Formula & Space group & Functional & Result \\
\hline
Ti$_2$V$_3$B$_6$ (titanium vanadium boride) & Cmmm & r²SCAN & average Bader charge of Ti 1.38 e; average Bader charge of V 1.08 e; average Bader charge of B -1.00 e \\
intermetallic LuPb$_2$ & I4/mmm & r²SCAN & average Bader charge of Lu 1.39 e; average Bader charge of Pb -0.70 e \\
NaZn2GaCl6 & C2/c & r²SCAN+rVV10 & average Bader charge of Na 0.89 e; average Bader charge of Zn 1.19 e; average Bader charge of Ga 0.76 e; average Bader charge of Cl -0.67 e \\
intermetallic La$_8$PdCu$_2$ & C2/m & r²SCAN & average Bader charge of La 0.68 e; average Bader charge of Pd -1.99 e; average Bader charge of Cu -1.71 e \\
intermetallic MnCo$_2$Zn$_2$ & R$\bar{3}$m & r²SCAN & average Bader charge of Mn 0.49 e; average Bader charge of Co -0.26 e; average Bader charge of Zn 0.02 e \\
Ho5Ga3 & P4/ncc & r²SCAN & average Bader charge of Ho 1.21 e; average Bader charge of Ga -2.02 e \\
Ta$_{12}$O$_{29}$(PO$_4$) & C2 & r²SCAN & average Bader charge of Ta 3.07 e; average Bader charge of P 3.90 e; average Bader charge of O -1.23 e \\
intermetallic ScZr$_{14}$Ta & Amm2 & r²SCAN & average Bader charge of Sc 1.21 e; average Bader charge of Zr 0.07 e; average Bader charge of Ta -2.14 e \\